First-principles data

Formula; Symmetry; System; Theory; Remark; Result
tetragonal francium zinc fluoride (Fr2ZnF5); P4/mmm, #123; -; OFR2; -; N(E) within ~0.4 eV of EF 0.615 states/eV per atom
VCoSi; R-3m; -; SevenNet-0 (machine-learned potential); without LO-TO splitting; ω_max(Γ) 301 cm-1
monoclinic Al4Ga6P8SbAs; Pm, #6; -; PET-OMat-S (machine-learned potential); -; incompressibility 71 GPa
orthorhombic titanium niobium germanide (Ti2NbGe6); C222, #21; (001) facet, 6.7 Å film; HSEsol; -; workfunction 4.38 eV
hexagonal Au5Ag intermetallic; P-6m2, #187; substitutional Ga impurity at the Au site (site 3 of 3), 2.22% Ga; TASK; -; N(E) within ~0.4 eV of EF 0.255 states/eV per atom
PdNi4; C2/m; (001) surface, 5.3 Å film; DFT-PBEsol; -; γ_surf 2.78 J m-2
monoclinic Sn2Pb2SeTe3(010) surface; C2/m, #12; 11.1 Å film; MS1; doubtful: it includes the strain energy of another functional's geometry; γ_surf 0.35 J m-2
monoclinic Mg3PdZn intermetallic; C2/m, #12; -; PET-OMat-S (machine-learned potential); -; "arithmetic mean of the Voigt and Reuss shear moduli 22.38 GPa; Hill Young's modulus EH 59.34 GPa; Poisson's ratio (Voigt–Reuss–Hill average) 0.326; polycrystalline longitudinal sound velocity 4.382 km/s; vt (polycrystal) 2.227 km/s; elastic-constant Debye temperature TD 283.5 K"
tetragonal gold nickel selenide (AuNi5Se8); I-4m2, #119; -; DFT-HSE06; -; N(E) within ~0.4 eV of EF 0.436 states/eV per atom
hexagonal hafnium rhodium germanide (HfRh3Ge2); P6_3/mmc, #194; -; DFT-r2SCAN; -; N(E) within ~0.4 eV of EF 0.304 states/eV per atom
rhombohedral rubidium potassium silver antimonide (Rb3K2AgSb2); R-3m, #166; neutral vacancy on the Rb sublattice (next to 6 K, 2 Rb and 6 Sb), 32-atom cell; DFT-PBEsol; -; "cell spin magnetic moment 0.996 μB; max. atomic spin moment ms 0.039 μB"
V-phase AlSc2Si2(100) surface; -; 16.4 Å film; BLYP; doubtful: it includes the strain energy of another functional's geometry; γ_surf 1.07 J m-2